DFT-PBEsol predicts that Ti2V2C3N (space group Cmmm) has a bulk elastic modulus of 289 GPa.
DFT-PBEsol gives MgTiRhAl (space group F-43m) a bulk elastic modulus of 140 GPa.